With HSE06 hybrid DFT, we obtain for the scandium titanium bismuth antimonide Sc2Ti2BiSb (Cmcm, No. 63) (remark: doubtful: it includes the strain energy of another functional's geometry) an energy relative to the I4mm order of 3.639 meV/atom.